First-principles data

According to PBEsol+D3(BJ), Sr3SeTe2 in P-6m2 has a volume of 33 Å³/atom.
According to PET-OMat-S (machine-learned potential), La2FeAlO6 in P4/mmm has a volume of 11 Å³/atom.
At the PW91 level, VNbCB in R3m (uniaxial strain ∥ [0001]: +3%) shows a volume of 11 Å³/atom.
According to SevenNet-l3i5 (machine-learned potential), ordered Ge0.25Si0.75O2 in C2 has a volume of 15 Å³/atom.